Computed values

InSnSe$_{3}$ in P-1, No. 2, (001) slab, 21.6 Å film / DFT-PBEsol / avg. NN distance r$_{NN}$: 2.665 angstrom / slab thickness between the outermost nuclei: 21.02 angstrom / shortest interatomic distance: 2.587 angstrom
MgCu$_{2}$SiS$_{4}$ in I-42m, No. 121, (100) slab, 13.4 Å film / DFT (r2SCAN) / avg. NN distance r$_{NN}$: 2.189 angstrom / slab thickness between the outermost nuclei: 13.52 angstrom / shortest interatomic distance: 2.079 angstrom
W5Mo3 in R32, (10-10) surface, 4.1 Å film / DFT (r2SCAN) / avg. NN distance r$_{NN}$: 2.481 angstrom / slab thickness between the outermost nuclei: 2.378 angstrom / shortest interatomic distance: 2.402 angstrom
Ba$_{2}$Ag, slab cut parallel to the (100) plane, about 12 Å thick, with Cu for the outermost Ag / DFT-PBEsol / avg. NN distance r$_{NN}$: 3.181 angstrom / vertical distance between the top and bottom atoms: 10.12 angstrom / nearest-neighbour distance from a substitution site to the rest of the slab: 2.767 angstrom
Ba2SeTe in P4/mmm, (110) surface, 13.5 Å film / hybrid DFT (HSE06) / avg. NN distance r$_{NN}$: 3.333 angstrom / slab thickness between the outermost nuclei: 10.60 angstrom / shortest interatomic distance: 3.216 angstrom
TaPt2Se3Te3 in Cm, (010) surface, 5.8 Å film / DFT (r2SCAN) / avg. NN distance r$_{NN}$: 2.502 angstrom / slab thickness between the outermost nuclei: 4.466 angstrom / shortest interatomic distance: 2.394 angstrom
MgLaZn in P-62m, (10-10) surface, 12.7 Å film / DFT (r2SCAN) / avg. NN distance r$_{NN}$: 2.930 angstrom / slab thickness between the outermost nuclei: 11.60 angstrom / shortest interatomic distance: 2.797 angstrom
YAuSi in P-6m2, No. 187, (11-20) slab, 8.5 Å film / DFT (r2SCAN) / avg. NN distance r$_{NN}$: 2.617 angstrom / slab thickness between the outermost nuclei: 6.521 angstrom / shortest interatomic distance: 2.412 angstrom